[SevenNet-0 (machine-learned potential)] MoW3Rh8 (Cm): highest zone-centre vibration of the computed cell = 209.8 cm⁻¹, energy of mixing from MoRh2 and WRh2 in the Cmcm structure = 1.746 meV/atom
[DFT-LDA] InGaNAs (Pmc21, orthorhombic), Si_N, 1 of 8 replaced (remark: doubtful: it includes the strain energy of another functional's geometry): substitution energy = 2.5 eV
[TASK] cesium hexafluoroplatinate(IV) (P-3m1, trigonal), (10-10) surface plane, 10.7 Å thick film: electron affinity = 2.1 eV
[HSE06 hybrid DFT] Y4Pd2Ag (R-3m, rhombohedral), (10-11) surface plane, 12.6 Å thick film: density of states within about 0.2 eV of the Fermi level = 0.610 states/eV per atom
[r2SCAN+rVV10] orthorhombic CuGeO3 (Pmma), Sb substituting for Ge, 25% Sb (remark: not the ground state): net spin moment of the cell = 3.072 μB, largest spin moment on one atom = 0.607 μB
[HSE12] Ca3Ir4Si4 (I-42m): density of states within about 0.4 eV of the Fermi level = 0.329 states/eV per atom
[HISS] NbSn2S6 (C2/m, monoclinic): density of states within about 0.2 eV of the Fermi level = 0.171 states/eV per atom
[HISS] Si3CSn2 (Cm, monoclinic), V_C[0], 36 atoms/cell: density of states within about 0.4 eV of the Fermi level = 0.089 states/eV per atom
[r2SCAN meta-GGA] Zn2InPN4 (Pmn21), Zr substituting for In, 1 in 4 (remark: doubtful: the moment doesn't fit the electron count, so bands are partly filled on this k-mesh): net spin moment of the cell = 0.690 μB, largest spin moment on one atom = 0.287 μB
[HISS] Ca6S5 (C2/m), (010) surface, 6.0 Å film: computed smallest direct gap = 1.759 eV
[MACE-MPA-0 (machine-learned potential)] ZrAg4 (I4/m): volume = 18 Å³/atom
[vdW-DF-cx] HfCu2 (I4/mmm, tetragonal), (110) surface plane, 11.5 Å thick film: density of states within about 0.2 eV of the Fermi level = 0.477 states/eV per atom